crystal, space group, method, volume per atom [Å³ per atom]
BiSeCl, Pnma, DFT (PBE), 32
YBr3, C2/m, r²SCAN+D4, 35